Simulation summary

According to PBEsol, RuRh4Ga5 (P4/mmm) (on the lattice of RuRh4Al5) has a DOS near E_F (about ±0.2 eV) of 0.270 states/eV per atom.

According to r2SCAN+D3(BJ), CuRuTi₂ (P4/mmm, tetragonal) has an average volume per atom of 14 A^3/atom.

According to MACE-MPA-0 (machine-learned potential), GaBa₅ (P4/mmm, tetragonal) has a compression modulus of 13 GPa.

At the PBEsol level, ZrTiSi4 (C2/m) shows a DOS near E_F (about ±0.2 eV) of 0.620 states/eV per atom, an unscreened plasma energy averaged over polarisation directions of 5.367 eV and a direction-averaged ρλ of 10.73 10⁻¹⁶ Ω m².